- Mn3Al9Si [#194], chromium replacing manganese, 1 out of 6: PBEsol (remark: doubtful: the moment doesn't fit the electron count, so bands are partly filled on this k-mesh) net spin moment of the cell 1.288 μB, largest spin moment on one atom 0.786 μB
- LiSrP [#194], neutral phosphorus monovacancy, 24 atoms/cell: PBEsol (remark: doubtful: the moment doesn't fit the electron count, so bands are partly filled on this k-mesh) net spin moment of the cell 0.777 μB, largest spin moment on one atom 0.034 μB
- ZnBi2F12, neutral F vacancy (site 1 of 6) in a sheet, 30-atom cell: BEEF-vdW (remark: doubtful: the moment doesn't fit the electron count, so bands are partly filled on this k-mesh) net spin moment of the cell 0.500 μB, largest spin moment on one atom 0.097 μB
- Sr3VN3 [#63], neutral vanadium monovacancy, 28 atoms/cell: PBEsol net spin moment of the cell 3 μB, largest spin moment on one atom 0.445 μB
- RbNaMg2P2 [#99], neutral phosphorus monovacancy (site 1 of 2), 24 atoms/cell: r²SCAN (remark: doubtful) net spin moment of the cell 1 μB
- ilmenite-type zinc metasilicate, gold replacing zinc, 1 out of 8: PBEsol net spin moment of the cell 1 μB, largest spin moment on one atom 0.480 μB
- K2NaBi [#194], neutral potassium monovacancy, 32 atoms/cell: r²SCAN (remark: doubtful: the moment doesn't fit the electron count, so bands are partly filled on this k-mesh) net spin moment of the cell 0.615 μB, largest spin moment on one atom 0.104 μB
- Tl2AlF5 [#63], lead replacing thallium, 1 out of 8: PBEsol net spin moment of the cell 1 μB, largest spin moment on one atom 0.166 μB
- Cd5ZnSe5Te [P3], As substituting for Se (site 2 of 3), 1 in 15: r²SCAN (remark: doubtful: the moment doesn't fit the electron count, so bands are partly filled on this k-mesh) net spin moment of the cell 0.754 μB, largest spin moment on one atom 0.183 μB
- Y2VO5 [C2/c], In substituting for V, 1 in 4: r2SCAN+rVV10 net spin moment of the cell 2 μB, largest spin moment on one atom 0.689 μB
- CdPbO3 [#148], nitrogen replacing oxygen, 1 out of 18: r²SCAN net spin moment of the cell 1.04 μB
- lithium cobalt phosphate [#15], neutral lithium on the phosphorus site, 42 atoms/cell: PBEsol net spin moment of the cell 21.97 μB, largest spin moment on one atom 2.732 μB
- BaAg2SiSTe3 [P1], Bi substituting for Te (site 3 of 3), 8.33% Bi: PBEsol (remark: doubtful: the moment doesn't fit the electron count, so bands are partly filled on this k-mesh) net spin moment of the cell 0.705 μB, largest spin moment on one atom 0.111 μB
- RbKAlF5 [#47], neutral aluminum monovacancy, 32 atoms/cell: LDA net spin moment of the cell 2.997 μB, largest spin moment on one atom 0.517 μB
- HfVBr6 [P-31m], neutral Hf interstitial, 24-atom cell: vdW-DF-C09 net spin moment of the cell 8.926 μB, largest spin moment on one atom 2.387 μB
- CsF2 [#139], neutral fluorine monovacancy (5-fold site), 30 atoms/cell: r²SCAN net spin moment of the cell 1 μB, largest spin moment on one atom 0.529 μB